Computed values

Compound & Space group & Case & Theory & Remark & Result \\
\hline
zincblende silicon carbide & - & Zn-for-Si substitution, 3C polytype, charge -1, spin 1/2, about C3v symmetry, nucleus: C with 4 Si at 1.88 to 1.90 Å, 2.93 Å from the atom with the most spin, mean of 3 alike & r2SCAN on HSE06 geometries & in a test radical the isotropic part was over 25% off the all-electron value & carbon-13 contact hyperfine coupling 15.8 MHz; ¹³C anisotropic hyperfine parameter b (A∥ = a + 2b) 5.18 MHz \\
C & Fd-3m & vanadium (V, which isn't a vacancy) on C's site, charge -1, spin 1, about Td symmetry, nucleus: C with 4 C at 1.53 to 1.55 Å, 4.38 Å from the atom with the most spin, mean of 12 alike & DD-PBE0 on HSE06 geometries & - & carbon-13 contact hyperfine coupling 0.80 MHz; ¹³C anisotropic hyperfine parameter b (A∥ = a + 2b) 0.22 MHz; integrated spin magnetization in the atom's Voronoi volume 0.000 electrons \\